Computed values

We ran MS-B86bl on Ni4AgS8 [F-43m] and found that its D(E) averaged from about 0.4 eV below to about 0.4 eV above E_F is 0.496 states/eV per atom. We ran r2SCAN+D3(BJ) on Ti2Pt2S3Se5 [Pm] and found that its D(E) averaged from about 0.4 eV below to about 0.4 eV above E_F is 0.203 states/eV per atom. When a neutral Cu interstitial in InAl5P6 [C222] (24-atom cell, μ_i = μ_i(pure element)) is calculated with PET-OMat-S (machine-learned potential), the defect formation energy is 1.26 eV. When a neutral O interstitial in Ag3MnP2O8 [P-1] (42-atom cell) is calculated with PBEsol+U, the largest on-site spin moment is 3.804 μB. When the (101) surface of Pd3Al [I4/mcm] (4.4 Å film) is calculated with HISS, the vacuum work function is 4.98 eV. When Rb2SnBrCl5 [I4mm] is calculated with r2SCAN, the effective mass of electrons is 0.49 m_0. We ran vdW-DF2 on a (010) surface slab of Sc7Rh2Se2 (~14 Å thick, indexed on the ordered crystal's axes) and found that its D(E) averaged from about 0.2 eV below to about 0.2 eV above E_F is 1.022 states/eV per atom. When the (110) surface plane of MgScRhPd [F-43m] (slab thickness = 8.9 Å) is calculated with HISS (remark: doubtful), the D(E) averaged from about 0.2 eV below to about 0.2 eV above E_F is 0.387 states/eV per atom. We ran HSE03 on manganese disulfide [P-3m1] and found that its largest on-site spin moment is 3.474 μB. In the lab, MnS2 (Pa-3) shows an ordered moment of 5 μB (for Mn, 4.2 K). We ran LDA on the (100) surface of Cu8In [I4/mmm] (3.9 Å film) (remark: doubtful) and found that its vacuum work function is 4.35 eV. When the (101) surface plane of Y2Au2Bi [P4/mbm] (slab thickness = 10.3 Å) is calculated with PBEsol, the vacuum work function is 3.38 eV. When O-site Cl in MgLa2NbO6 [R-3] (site fraction 1/18) is calculated with PBEsol, the ΔE_sub is 3.69 eV. When the (100) surface plane of LaRuNiAs2 [P4/nmm] (slab thickness = 4.2 Å) is calculated with BEEF-vdW, the vacuum work function is 4.23 eV. We ran r2SCAN+rVV10 on Si-site Sb (site 1 of 3) in Co2MoSi3 [R3m] (site fraction 1/12) and found that its ΔE_sub is 1.85 eV. When neutral interstitial In in SrAg4In8 [C2/m] (periodic cell with 26 atoms) is calculated with HSE06, the D(E) averaged from about 0.4 eV below to about 0.4 eV above E_F is 0.300 states/eV per atom. When Ta2Co3Sn [P63/mmc] is calculated with vdW-DF3-opt2, the D(E) averaged from about 0.4 eV below to about 0.4 eV above E_F is 1.221 states/eV per atom. We ran PBEsol on a (11-20) surface slab of Ni2AgIn2 (thickness ≈ 9 Å, Pd substituted for the outermost Ag) and found that its vacuum work function is 4.53 eV. We ran HSE06 on Yb2OS2 [P21/c] (remark: 4f levels left out) and found that its calculated E_gap is 3.74 eV. We ran r2SCAN on Ge substituting for Pt in L12 Pt3Sn [Pm-3m] (1 in 24) and found that its length of lattice vector a is 4.035 Å, its mean distance between the dopant and its 12 nearest neighbours is 2.845 Å and its ΔV_atom/V_atom is 0.721 %. When Se-site P (next to 3 Cd and 1 Zn) in Cd3Zn5S5Se3 [Pm] (site fraction 1/6) is calculated with HSE06 (remark: doubtful), the calculated width of the largest electronic gap close to E_F is 1.638 eV, the net magnetic moment of the simulation cell (spin only) is 0.000 μB and the largest on-site spin moment is 0.000 μB. When the (010) surface plane of CaHOAt [C2/m] (slab thickness = 8.3 Å) is calculated with TM, the calculated E_gap is 3.38 eV. When the (100) surface plane of VBiO3 [Pnma] (slab thickness = 8.4 Å) is calculated with HSE12 (remark: doubtful: this k-mesh is coarse for a metal), the CBM depth below vacuum is 3.03 eV. We ran PBEsol on a neutral Hg vacancy in CuHgF5 [P-1] (28-atom cell, from the pure elements) (remark: doubtful) and found that its defect formation energy is 4.23 eV. When Fe2Pd3Ni [C2/m] is calculated with HSE06, the net magnetic moment μ is 1.47 μ_B/atom.